r2SCAN+rVV10 predicts that ullmannite-type IrSSb has a formation energy per atom of -0.60 eV/atom. DFT (r2SCAN) gives O4ScSrY in Pnma a net magnetic moment μ of 0.00 Bohr magnetons per atom. r2SCAN, of the electrons alone, at long wavelengths predicts that Cr2Zr2TiO12 in Pbcn has an index of refraction (n) of 1.930 and a birefringence δ of 0.050. DFT (r2SCAN) gives GaNaO4Si in P6_3 a shear modulus of 35 GPa and a Young's modulus of elasticity of 87 GPa. r2SCAN, without spin-orbit coupling, at 300 K predicts that B16IrO48Rh15 in R-3 has an electron DOS mass of 2.57 m₀ and a valence-band DOS effective mass of 16.99 m₀. r2SCAN+rVV10 gives Bi2CdO4 in P42/mbc a D_calc of 7.88 g/cm3 and an energy of cohesion of 3.83 eV/atom. hybrid DFT (HSE06) gives Cl3LiPb3Se4Si in P6_3 a calculated direct band gap of 3.11 eV, a D_calc of 5.41 g/cm3 and a signed distance to the hull of all other phases (positive above) of 14 meV per atom. hybrid DFT (HSE06) predicts that Rb5YBi4Te2Se8 in R-3m has a calculated direct band gap of 0.67 eV. r2SCAN+rVV10 gives F2Ga7InO11 in C2/m a D_calc of 5.92 g/cm3 and an energy of cohesion of 4.86 eV/atom. r2SCAN+U gives Mg10Ni3O16(001) surface in C2/m (ISPIN = 1) a surface formation energy of 1.11 J/m². hybrid DFT (HSE06) predicts that Ga2O3 in Ia-3 has a calculated direct band gap of 4.44 eV. When Ga2O3 (β, C2/m) is measured, the smallest direct gap is 4.9 eV (ARPES). r2SCAN with spin-orbit coupling, ΔSCF scaled to measurement gives double perovskite InO6Sr2Ta a Bi³⁺ A-band absorption energy of 4.25 eV. hybrid DFT (HSE06) gives F8NiTi in Pmmn a calculated electronic band gap of 3.60 eV. r2SCAN+rVV10 gives BiSn6Te8Tl in Fm-3m an atomic volume of 32.4 A^3/atom. DFT (r2SCAN) gives Rb2S2Se3ThZn2 in Cmcm a shear modulus of 14 GPa and a Young's modulus of elasticity of 35 GPa. DFT (r2SCAN) gives AgRhO3 in R-3 a net magnetic moment μ of 0.00 Bohr magnetons per atom. DFT (r2SCAN) gives Y2Hf3 in Cmcm a D_calc of 8.79 g/cm3, a signed distance to the hull of all other phases (positive above) of 65 meV per atom, an energy of cohesion of 5.40 eV/atom and a total density of states (TDOS) at EF of 0.62 per eV per atom. DFT (r2SCAN) predicts that TaOsIr in Pnma has a compression modulus of 275 GPa. DFT (r2SCAN) gives CrO6Y2 in P4_2/nnm an atomic volume of 13.5 A^3/atom. r2SCAN+rVV10 predicts that C4K4NiPt in P-3m1 has a shear modulus of 19 GPa and a Young's modulus of elasticity of 50 GPa. DFT (r2SCAN) gives Ca8O31Ta16 in Pm an atomic volume of 12.7 A^3/atom. the study of doping limits (r2SCAN, against HSE06's band edges) predicts that Cs2Cu2O4Sn in C2/c has a p-type doping limit above the VBM of 0.70 eV and an n-type doping limit below the CBM of 0.39 eV. DD-r2SCANH with spin-orbit coupling predicts that O4S5ThY2Zn4 in P-4m2 has a calculated electronic band gap of 4.08 eV. r2SCAN+rVV10 predicts that InSbTe3 in Pnma has a compression modulus of 23 GPa. DFT (r2SCAN) predicts that Ba7Nb4O24RbSc4 in P-4m2 has a formation energy per atom of -3.30 eV/atom. DFT (r2SCAN) predicts that Hf3Os2Sb2 in I4/mmm has a compression modulus of 53 GPa. r2SCAN+rVV10 predicts that F4LiO2Re(001) surface in P-42_1m has a surface formation energy of 0.15 J/m². DFT (r2SCAN) predicts that HSeTh2 in P4/nmm has a net magnetic moment μ of 0.00 Bohr magnetons per atom. DFT (r2SCAN) gives CuMgNaSi(100) surface in Pmn2_1 a surface formation energy of 0.37 J/m². DFT (r2SCAN) predicts that Hf4AsN4Te in Cmmm has a formation energy per atom of -1.47 eV/atom. hybrid DFT (HSE06) gives Ge2Rh2Th in I4/mmm a calculated electronic band gap of 0.00 eV. DFT (r2SCAN) gives Mg2Ru2Ti in I4/mmm a formation energy per atom of -0.31 eV/atom.